DFT results

Ba1 O6 Sr1 Ta1 Tl1 (F-43m) by r²SCAN => crystallographic density D$_{x}$ 7.993 g/cc, mean nearest-neighbour (NN) spacing 2.196 Å, a-axis length 8.373 Å, average nearest-neighbor distance around Sr (CN = 12) 2.963 Å, average nearest-neighbor distance around Ba (CN = 12) 2.963 Å
ordered ZnSe$_{0.5}$Te$_{0.5}$ (P-4m2) by r²SCAN => crystallographic density D$_{x}$ 5.477 g/cc, mean nearest-neighbour (NN) spacing 2.522 Å, a-axis length 4.173 Å, cell length c 5.873 Å, smallest separation between any zinc atom and another atom 2.492 Å
As2 Co1 Cu1 Pd2 (P-4m2) by r²SCAN => crystallographic density D$_{x}$ 9.332 g/cc, mean nearest-neighbour (NN) spacing 2.439 Å, a-axis length 3.749 Å, cell length c 6.141 Å, average Cu-site bond length (12 nearest neighbors) 2.636 Å
Ca2ScRuO6 (Fm-3m) by HSE06 (remark: not the ground state) => crystallographic density D$_{x}$ 4.389 g/cc, mean nearest-neighbour (NN) spacing 2.094 Å, a-axis length 7.871 Å, average Ca-site bond length (12 nearest neighbors) 2.783 Å
Rb2NbCl3F (Immm) by r²SCAN => crystallographic density D$_{x}$ 3.635 g/cc, mean nearest-neighbour (NN) spacing 2.640 Å, a-axis length 4.308 Å, unit-cell parameter b 4.945 Å, cell length c 16.69 Å
Na2HgTe2 (I4/mmm) by r²SCAN => crystallographic density D$_{x}$ 4.529 g/cc, mean nearest-neighbour (NN) spacing 2.868 Å, a-axis length 4.577 Å, cell length c 17.57 Å, average distance from the Te site to the atoms in its nearest-neighbour shell 2.617 Å
Ag2Rh3Zn (P4/mmm) by r²SCAN => crystallographic density D$_{x}$ 10.98 g/cc, mean nearest-neighbour (NN) spacing 2.680 Å, a-axis length 2.764 Å, cell length c 11.68 Å, average Rh-site bond length (12 nearest neighbors) 2.762 Å
Cu2 La1 Lu1 O2 Te2 (P4mm) by HSE06 => crystallographic density D$_{x}$ 7.794 g/cc, mean nearest-neighbour (NN) spacing 2.469 Å, a-axis length 4.053 Å, cell length c 9.445 Å, average Te-site bond length (4 nearest neighbors) 2.661 Å
Ir1 Mo1 Nb2 Ru4 (P4/mmm) by GGA-PBEsol => crystallographic density D$_{x}$ 12.46 g/cc, mean nearest-neighbour (NN) spacing 2.734 Å, a-axis length 3.898 Å, cell length c 7.703 Å, average Ir-site bond length (14 nearest neighbors) 2.896 Å
SrCa3Rh4Sn4 (I4mm) by r²SCAN => crystallographic density D$_{x}$ 6.334 g/cc, mean nearest-neighbour (NN) spacing 2.829 Å, a-axis length 6.321 Å, cell length c 14.36 Å, average nearest-neighbor distance around Sr (CN = 8) 3.268 Å, average nearest-neighbor distance around Ca (CN = 8) 3.182 Å
In5Al3As8 (R3m) by r²SCAN => crystallographic density D$_{x}$ 4.950 g/cc, mean nearest-neighbour (NN) spacing 2.540 Å, a-axis length 4.202 Å, cell length c 82.56 Å, average As-site bond length (4 nearest neighbors) 2.577 Å
C1 Ge1 Si4 Sn2 (Cmm2) by r²SCAN => crystallographic density D$_{x}$ 4.361 g/cc, mean nearest-neighbour (NN) spacing 2.221 Å, a-axis length 7.678 Å, unit-cell parameter b 7.794 Å, cell length c 5.528 Å, mean Si NN distance 2.185 Å